First-principles data

crystal & space group & system & method & result \\
\hline
orthorhombic Cs5GeAs3 & Pnma, No. 62 & temperature: 300 & Boltzmann equation in r2SCAN & κl,avg (300 K, phonon BTE, r2SCAN) 0.23 W/(m K); smallest principal value of the lattice thermal conductivity tensor at room temperature from the Boltzmann transport equation with r²SCAN 0.19 W/(m K); anisotropy factor κ_lat(max)/κ_lat(min) at room temperature from the BTE with the r2SCAN meta-GGA 1.46; r2SCAN average phonon linewidth-to-frequency ratio at room temperature 6.8 %; relative coherence contribution to the lattice thermal conductivity at room temperature (r2SCAN) 54 % \\
gamma-zinc orthophosphate & - & temperature: 300 & Boltzmann equation in r2SCAN & κl,avg (300 K, phonon BTE, r2SCAN) 1.38 W/(m K); smallest principal value of the lattice thermal conductivity tensor at room temperature from the Boltzmann transport equation with r²SCAN 0.99 W/(m K); anisotropy factor κ_lat(max)/κ_lat(min) at room temperature from the BTE with the r2SCAN meta-GGA 1.75; r2SCAN average phonon linewidth-to-frequency ratio at room temperature 5.2 %; relative coherence contribution to the lattice thermal conductivity at room temperature (r2SCAN) 32 % \\
chernovite-(Y) (yttrium arsenate) & - & temperature: 300 & Boltzmann equation in r2SCAN & κl,avg (300 K, phonon BTE, r2SCAN) 13.28 W/(m K); smallest principal value of the lattice thermal conductivity tensor at room temperature from the Boltzmann transport equation with r²SCAN 11.09 W/(m K); anisotropy factor κ_lat(max)/κ_lat(min) at room temperature from the BTE with the r2SCAN meta-GGA 1.59; mean relative spectral width of the phonon modes at room temperature from Boltzmann transport theory at the r²SCAN level 1.22 %; proportion of κL due to wave-like phonon tunnelling at room temperature (Boltzmann equation, r2SCAN) 3.27 % \\
rhombohedral GaAlO3 & R3c, No. 161 & temperature: 300 & Boltzmann equation in r2SCAN & κl,avg (300 K, phonon BTE, r2SCAN) 17.16 W/(m K); lattice thermal conductivity along the least conductive direction at room temperature (r2SCAN) 16.2 W/(m K); anisotropy factor κ_lat(max)/κ_lat(min) at room temperature from the BTE with the r2SCAN meta-GGA 1.18; mean relative spectral width of the phonon modes at room temperature from Boltzmann transport theory at the r²SCAN level 1.30 %; proportion of κL due to wave-like phonon tunnelling at room temperature (Boltzmann equation, r2SCAN) 3.00 % \\